Si(111), with one Cl on each top Si atom, one impact of a neutral 25 eV Ar atom, incident along the normal, on a line that passes 1.72 Å from Cl 2.1 Å above the top and 1.72 Å from Si at the top, slab at 0 K, depths below the host's highest atom, negative above it by r²SCAN molecular dynamics (remark: one trajectory, not a mean) -> ΔE_pot(t = 40.6 fs) 5.16 eV, ΔE_pot(t = 49.3 fs) 10.57 eV, ΔE_pot(t = 53.8 fs) 13.15 eV, ΔE_pot(t = 77.1 fs) 13.44 eV, ΔE_pot(t = 120.6 fs) 16.76 eV, ΔE_pot(t = 174.6 fs) 13.80 eV